When a surface O atom (bonded to H and 3 La; 0.4 Å above the adsorbate-free surface's top heavy atom) beside reacted acetylacetone (enol) (split into C5H7O2 (on La) and H (on O)) on bare hexagonal La2O3(0001) surface (0.83 nm⁻² coverage) is calculated with r2SCAN ΔSCF on r2SCAN+rVV10 geometries (remark: its lab check passed, but had no case like this; the substrate's O line converged slowly; other products may be lower), the O 1s XPS shift due to initial-state effects, measured from the substrate's own peak is 1.33 eV.

When an O atom (in C8H24N4O3Ta; bonded to H and O) of the adsorbed product of the step O-Ta(NMe2)4* + O3 → O-Ta(NMe2)3(NMeCH2-OOOH)* (earlier: Ta(NMe2)5 binds at O-H and loses NMe2 as HNMe2) on α-cristobalite SiO2 (101) with silanol number αOH = 4.9 nm⁻² (single silanols) (0.61 nm⁻² coverage) is calculated with r2SCAN ΔSCF on r2SCAN+rVV10 geometries (remark: its lab check passed, but had no case like this; the product may have lower forms), the O 1s XPS shift due to initial-state effects, measured from the substrate's own peak is 1.81 eV.

We ran r2SCAN ΔSCF on r2SCAN+rVV10 geometries on an O atom (in C11H10Co2O5; bonded to C; O-C 1.14 Å) of the adsorbed product of the step CCTBA → CO* + C11H10Co2O5* (CCTBA dissociates at its Co-C bond) on pristine copper (111) substrate (1.14 nm⁻² coverage) (remark: not checked against measurements; the product may have lower forms) and found that its initial-state part of the O 1s shift (relative to O bonded to C in gaseous CCTBA, after adding the adsorbate-free surface's work function) is 0.38 eV.

We ran PBEsol ΔSCF on HSE06 geometries on an O atom (bonded to 3 Zr at 2.06 to 2.29 Å; 3.2 Å from the defect's centre; 5.8 Å into the amorphous ZrO2 from the other interface) at an O vacancy (charge +1; spin moment 1 μB; 5.7 Å into the amorphous ZrO2 from the interface) in a stack of amorphous ZrO2 on amorphous Al2O3 (remark: atoms' shifts narrowly missed their lab check; one small model of the interface) and found that its ΔEB^initial(O 1s) vs. the same atom without the defect is 0.14 eV and its final-state component of the O 1s CLS vs. the same atom in the defect-free cell is -0.05 eV.